DFT results

H2 adsorbed on a full inhibitor layer of methanethiol (bound by MeSH → CH3S* + ½ H2; 8.1 per nm²) on clean (110) surface of tungsten (A = 1.48 nm² per cell) was studied in r2SCAN+rVV10 (remark: this method missed its lab check on layers' densities and losses), where its molecular adsorption energy (negative if bound) equals -0.06 eV.
Tricarbonyl(trimethylenemethane)ruthenium adsorbed on a full inhibitor layer of 1,3-dimethylimidazol-2-ylidene (bound by IMe → C5H7N2* + ½ H2; 3.4 per nm²) on clean (100)-oriented TiN surface (A = 1.78 nm² per cell) was studied in r2SCAN+rVV10 (remark: its electronic state is in doubt), where its shortest distance from the molecule's C to an inhibitor's H equals 2.58 Å, its height of the precursor's Ru above the undisturbed layer's top heavy atom equals 1.7 Å and its net Bader charge of the adsorbed molecule equals -0.18 e.
Within transition-state theory on rev-vdW-DF2//r2SCAN+rVV10, the reaction [C4H9S]* + Ru(tmm)(CO)3 → [C4H9S]Ru(tmm)(CO)2* + CO (Ru(tmm)(CO)3 = tricarbonyl(trimethylenemethane)ruthenium) at a full inhibitor layer of butanethiol (bound by BuSH → C4H9S* + ½ H2; 6.1 per nm²), less one molecule per cell, on clean (111) surface of copper (A = 1.48 nm², P = 10 Pa) (remark: not checked against measurements; with estimated vibrations) is found to have a log10 of the rate constant of desorption of the gaseous product in s⁻¹ (250 °C) of 10.3.
GaCl3 adsorbed on a full inhibitor layer of aniline (bound by aniline + OH* → C6H6N* + H2O; 4.2 per nm²) on amorphous HfO2 with 6.7 OH per nm² (1.19 nm² cell) was studied in transition-state theory on r2SCAN+rVV10 (remark: not checked against measurements; one patch of a glass that a learned potential made; with estimated vibrations), where its Arrhenius activation energy of molecular desorption (250 °C) equals 1.08 eV, its log10 of the prefactor of molecular desorption in s⁻¹ (250 °C) equals 18.2, its log10 of the rate constant of molecular desorption in s⁻¹ (150 °C) equals 5.3, its log10 of the rate constant of molecular desorption in s⁻¹ (250 °C) equals 7.7 and its log10 of the rate constant of molecular desorption in s⁻¹ (350 °C) equals 9.4.
Tetrakis(dimethylamido)hafnium adsorbed on a full inhibitor layer of butylphosphonic acid (bound by BuPO3H2 → PC4H10O3* + ½ H2; 4.8 per nm²) on clean (111) surface of platinum (A = 1.67 nm², P = 10 Pa) was studied in transition-state theory on optB88-vdW//r2SCAN+rVV10 (remark: not checked against measurements; with estimated vibrations), where its log10 of the equilibrium fractional coverage by the intact molecule, ignoring reactions (250 °C) equals -5.4.
The reaction Ta(NtBu)(NMe2)3 → C10H26N4Ta* + H* (by C-H scission; Ta(NtBu)(NMe2)3 = (tert-butylimido)tris(dimethylamido)tantalum) at a full inhibitor layer of butanethiol (bound by BuSH → C4H9S* + ½ H2; 5.7 per nm²) on clean (0001) surface of ruthenium (A = 1.57 nm² per cell) was studied in rev-vdW-DF2//r2SCAN+rVV10 (remark: not checked against measurements; a surface atom is drawn up, over an unknown barrier; from a constrained structure, not a true saddle), where its transition-state energy (relative to the separated reactants) equals 5.05 eV, its activation barrier (from the adsorbed state) equals 5.70 eV and its shift of the transition-state energy by the inhibitor (inhibited less uninhibited surface, each at its best site) equals 7.83 eV.
The reaction O-H* + RuCp2 → O-Ru(C5H5)* + CpH (RuCp2 = bis(cyclopentadienyl)ruthenium) on OH/H-terminated Si(100)-(2×1) (one of each per dimer, all OH on the same side of the dimer row) (A = 1.18 nm², P = 10 Pa) was studied in transition-state theory on ωB97M-V//r2SCAN+rVV10 (remark: r2SCAN+rVV10 missed its lab check on sticking probabilities; with estimated vibrations), where its Arrhenius activation energy of the reaction from the adsorbed state (250 °C) equals 2.46 eV, its log10 of the rate constant of the reaction from the adsorbed state in s⁻¹ (250 °C) equals -11.4, its log10 of the reverse rate constant in s⁻¹ (250 °C) equals 3.9 and its log10 of the reaction probability per collision (250 °C) equals -20.4.
Within transition-state theory on r2SCAN+rVV10, the reaction O-H* + Ru(tmm)(CO)3 → O-Ru(CO)3(tmm·H)* (Ru(tmm)(CO)3 = tricarbonyl(trimethylenemethane)ruthenium) on α-cristobalite SiO2(101) with 4.9 single silanols per nm² (1.63 nm² cell, gas at 10 Pa) (remark: this method missed its lab check on sticking probabilities; the saddle may be that of another motion) is found to have a Arrhenius activation energy of the reaction from the adsorbed state (250 °C) of 1.04 eV, a log10 of the prefactor of the reaction from the adsorbed state in s⁻¹ (250 °C) of 11.6, a log10 of the rate constant of the reaction from the adsorbed state in s⁻¹ (250 °C) of 1.5, a log10 of the reverse rate constant in s⁻¹ (250 °C) of 1.7 and a log10 of the forward rate per site in s⁻¹, ignoring the reverse reaction (250 °C) of -6.4.
The reaction C2H3O2* + H2O → AcOH + OH* at a full inhibitor layer of acetic acid (bound by AcOH + OH* → C2H3O2* + H2O; 3.8 per nm²) on model Ru native oxide: disordered RuO₂ overlayer on Ru(0001), 3.8 OH per nm² (A = 1.57 nm² per cell) was studied in optB88-vdW//r2SCAN+rVV10 (remark: r2SCAN+rVV10 missed its lab check on layers' densities and losses; its electronic state is in doubt; one patch of a glass that a learned potential made; other bonds change too), where its activation barrier (from the adsorbed state) equals 1.44 eV, its transition-state energy (relative to the separated reactants) equals 0.28 eV and its reaction energy (from the separated reactants to the separated products) equals 1.00 eV.
Within optB88-vdW//r2SCAN+rVV10, the reaction [C6H5N]H* + MoO2Cl2 → [C6H5N]MoO2Cl* + HCl at a full inhibitor layer of aniline (bound by aniline → C6H6N* + ½ H2; 3.9 per nm²) on distorted cubic TaN(100), bare (A = 1.54 nm² per cell) (remark: not checked against measurements; from a constrained structure, not a true saddle; its electronic state is in doubt; the ideal slab's distortion is peculiar to this cell) is found to have a transition-state energy (relative to the separated reactants) of 1.39 eV.
Tricarbonyl(trimethylenemethane)ruthenium adsorbed on a full inhibitor layer of butanethiol (bound by BuSH + OH* → C4H9S* + H2O; 4.1 per nm²), less one molecule per cell, on amorphous MoO3 with 4.1 OH per nm² (a model of molybdenum's native oxide) (1.46 nm² cell) was studied in transition-state theory on rev-vdW-DF2//r2SCAN+rVV10 (remark: not checked against measurements; one patch of a glass that a learned potential made; with estimated vibrations), where its Arrhenius activation energy of molecular desorption (250 °C) equals 0.59 eV, its log10 of the rate constant of molecular desorption in s⁻¹ (150 °C) equals 10.6, its log10 of the rate constant of molecular desorption in s⁻¹ (250 °C) equals 11.9 and its log10 of the rate constant of molecular desorption in s⁻¹ (350 °C) equals 12.8.
The reaction [O]* + MoO2Cl2 → Cl* + [O]MoO2Cl* at a full inhibitor layer of pivalic acid (bound by tBuCOOH → C5H9O* + O* + ½ H2; 2.6 per nm²) on clean (110) surface of molybdenum (A = 1.54 nm² per cell) was studied in rev-vdW-DF2//r2SCAN+rVV10 (remark: not checked against measurements; what leaves is a radical), where its reaction energy (from the separated reactants to the separated products) equals 3.08 eV.
The reaction Ru(tmm)(CO)3 → Ru(tmm)(CO)2* + CO (Ru(tmm)(CO)3 = tricarbonyl(trimethylenemethane)ruthenium) at a full inhibitor layer of 3-hexyne (bound by hexyne + H* → C6H11*; 2.7 per nm²) on amorphous WO3 with 4.1 OH per nm² (a model of tungsten's native oxide) (1.46 nm² cell) was studied in HSE06-D3(BJ)//r2SCAN+rVV10 (remark: not checked against measurements; one patch of a glass that a learned potential made), where its reaction energy (from the separated reactants to the adsorbed products) equals 1.59 eV and its reaction energy (from the separated reactants to the separated products) equals 1.60 eV.
The reaction O-H* + HfCl4 → O-HfCl3* + HCl at a full inhibitor layer of aniline (bound by aniline + OH* → C6H6N* + H2O; 3.3 per nm²) on hydroxylated hexagonal La2O3(0001), with 10.0 OH per nm² (1.20 nm² cell) was studied in optB88-vdW//r2SCAN+rVV10 (remark: not checked against measurements; the slab has a lower form; the surface has many forms, and lower ones may exist), where its reaction energy (from the separated reactants to the separated products) equals 0.72 eV.
Within r2SCAN+rVV10, HfCl4 adsorbed on a full inhibitor layer of butylphosphonic acid (bound by BuPO3H2 → PC4H10O3* + ½ H2; 5.4 per nm²), less one molecule per cell, on bare Co(0001) (1.47 nm² cell) is found to have a shortest distance from the molecule's Hf to an inhibitor's H of 2.87 Å, a height of the precursor's Hf above the undisturbed layer's top heavy atom of 1.3 Å and a net Bader charge of the adsorbed molecule of 0.01 e.